First-principles data

Formula; Symmetry; Case; Functional; Remark; Result
tetragonal SrFeSn₃; I4mm; -; SCAN+rVV10; -; "mean density of states in a window of roughly ±0.2 eV centred on EF 0.626 states/eV per atom; spin polarisation near the Fermi level -44.53 %; largest atomic spin magnetic moment 2.330 Bohr magnetons"
tetragonal PrMnTiSn₂; I4̄m2; -; PBEsol+SOC; doubtful; "mean density of states in a window of roughly ±0.2 eV centred on EF 1.989 states/eV per atom; largest atomic spin magnetic moment 2.910 Bohr magnetons; magnitude of the largest atomic orbital magnetic moment 1.593 Bohr magnetons"
hexagonal Ta₂MoS₄Se₂; P6̄m2; -3% biaxial strain in the (0001) plane; r2SCAN+rVV10; -; "mean density of states in a window of roughly ±0.2 eV centred on EF 0.527 states/eV per atom; total energy per atom referenced to zero strain 31.03 meV atom⁻¹; average of the two in-plane principal stresses (tension taken as positive) -8.358 GPa"
CuGaF4; P-43m; at 4 GPa; PBEsol; -; mean density of states in a window of roughly ±0.2 eV centred on EF 1.293 states/eV per atom
trigonal Pb₇Bi₂; P3̄1m; -2.4% biaxial strain in the (0001) plane, other dimensions held; MVS; doubtful: the k-mesh, or the interpolation on it, may be too coarse; mean density of states in a window of roughly ±0.2 eV centred on EF 0.615 states/eV per atom
Sb3Te4; R-3m; -; mBEEF; -; mean density of states in a window of roughly ±0.2 eV centred on EF 0.506 states/eV per atom
hexagonal WNiP; P6̄2m; -1.2% uniaxial strain along [0001]; PBEsol; -; "mean density of states in a window of roughly ±0.2 eV centred on EF 0.684 states/eV per atom; total energy per atom referenced to zero strain 1.233 meV atom⁻¹; uniaxial stress (tension positive) -2.606 GPa"
tetragonal neptunium; P4/nmm; +3.6% biaxial strain in the (001) plane; r2SCAN+SOC; -; "mean density of states in a window of roughly ±0.2 eV centred on EF 2.932 states/eV per atom; mean Fermi velocity ⟨vF⟩ 1.423 10⁵ m/s; average of the two in-plane principal stresses (tension taken as positive) 12.31 GPa"
Ca2LiAuIn4; Amm2; -; PBEsol; -; mean density of states in a window of roughly ±0.2 eV centred on EF 0.357 states/eV per atom
tetragonal Sc₅Ag₄Al; P4/mmm; -; HSE06; -; mean density of states in a window of roughly ±0.2 eV centred on EF 0.536 states/eV per atom
orthorhombic Zr₄P₃O; Cmmm; -; rev-vdW-DF2; -; mean density of states in a window of roughly ±0.2 eV centred on EF 0.543 states/eV per atom
zincblende vanadium monosulfide; -; -; LDA (VWN); -; "mean density of states in a window of roughly ±0.2 eV centred on EF 0.827 states/eV per atom; mean Fermi velocity ⟨vF⟩ 2.837 10⁵ m/s; spin polarisation near the Fermi level 26.58 %; largest atomic spin magnetic moment 1.826 Bohr magnetons"
HfTa2SiC4; P3m1; on the lattice of HfTi2SiC4; AM05; -; mean density of states in a window of roughly ±0.2 eV centred on EF 0.186 states/eV per atom
Pb2SnHgTe4; Cmmm; -; LAK; -; mean density of states in a window of roughly ±0.2 eV centred on EF 0.275 states/eV per atom
orthorhombic Cd₃SnSe₃Te; Amm2; -; N12; -; mean density of states in a window of roughly ±0.2 eV centred on EF 0.163 states/eV per atom
tetragonal TiW₄; I4/m; -; r²SCAN; -; "mean density of states in a window of roughly ±0.2 eV centred on EF 0.557 states/eV per atom; Voigt–Reuss–Hill shear modulus 112.1 GPa; aggregate Young's modulus Y (VRH) 295.0 GPa; c11 416.6 GPa; c12 209.1 GPa; c13 172.2 GPa"
tetragonal Y₂MnPt₄As₃; P4̄m2; on the lattice of Y2MnNi4As3; r²SCAN; -; "mean density of states in a window of roughly ±0.2 eV centred on EF 0.502 states/eV per atom; spin polarisation near the Fermi level 11.10 %; largest atomic spin magnetic moment 3.354 Bohr magnetons"
tetragonal Ca₅Ga₄Ge; P4/mmm; on the lattice of Ca5Ga4Sn; LDA; -; mean density of states in a window of roughly ±0.2 eV centred on EF 0.447 states/eV per atom
Mo5Cu3Ni2; Cm; at 10 GPa; PBEsol; -; mean density of states in a window of roughly ±0.2 eV centred on EF 0.773 states/eV per atom
rutile iridium oxide; -; +2.25% shear strain between [110] and [001]; r²SCAN; -; "mean density of states in a window of roughly ±0.2 eV centred on EF 0.473 states/eV per atom; total energy per atom referenced to zero strain 1.959 meV atom⁻¹; shearing stress (τ) 2.625 GPa"
ZrCo2Sb2; P-3m1; at 1.5 GPa; LAK; -; mean density of states in a window of roughly ±0.2 eV centred on EF 0.653 states/eV per atom
rhombohedral NaFe₂BiO₆; R3; no spin; LDA; -; mean density of states in a window of roughly ±0.2 eV centred on EF 1.282 states/eV per atom
Pt4SiGe3; Pmm2; on the lattice of Sn4SiGe3; PBEsol; -; mean density of states in a window of roughly ±0.2 eV centred on EF 0.925 states/eV per atom
trigonal CuAuInSn₂; P3m1; -; LDA; -; mean density of states in a window of roughly ±0.2 eV centred on EF 0.403 states/eV per atom
tetragonal ordered Zr₀.₈Ti₀.₂Mg; P4/mmm; +2% biaxial strain in the (001) plane; TASK; -; mean density of states in a window of roughly ±0.2 eV centred on EF 0.541 states/eV per atom
monoclinic La₂Pd₄Pt₂Si; C2/m; -; r2SCAN+rVV10; -; mean density of states in a window of roughly ±0.2 eV centred on EF 0.387 states/eV per atom
Co3Zn2Ge; P-3m1; -; r²SCAN; -; mean density of states in a window of roughly ±0.2 eV centred on EF 0.373 states/eV per atom
orthorhombic Zn₂InSb₂; Fmm2; -; r²SCAN; -; "mean density of states in a window of roughly ±0.2 eV centred on EF 0.285 states/eV per atom; total-energy difference E − E_P3̄m1 53.98 meV atom⁻¹"
tetragonal TiTaRu₂Si₄; P4mm; -; r²SCAN; -; mean density of states in a window of roughly ±0.2 eV centred on EF 0.604 states/eV per atom
orthorhombic Pd₃S; Cmcm; -2% biaxial strain in the (010) plane; r2SCAN-L; -; mean density of states in a window of roughly ±0.2 eV centred on EF 0.360 states/eV per atom
tetragonal NbPt; P4/nmm; -; LDA; -; "mean density of states in a window of roughly ±0.2 eV centred on EF 0.644 states/eV per atom; mean Fermi velocity ⟨vF⟩ 4.464 10⁵ m/s"
Cr; Im-3m; -1% biaxial strain in the (001) plane; PBEsol; -; "mean density of states in a window of roughly ±0.2 eV centred on EF 0.690 states/eV per atom; mean Fermi velocity ⟨vF⟩ 5.364 10⁵ m/s; total energy per atom referenced to zero strain 4.738 meV atom⁻¹; average of the two in-plane principal stresses (tension taken as positive) -6.072 GPa"